{"formula": "interstitial O at the Σ9 (221)[1-10] symmetric tilt grain boundary in diamond-cubic Si", "case": "charge state 0, one solute atom per 1.33 nm²", "xc": "DD-PBE0", "remark": "not checked against measurements", "segregation energy from an interstitial site in bulk Si (negative if bound) (most stable site) [eV]": -0.48}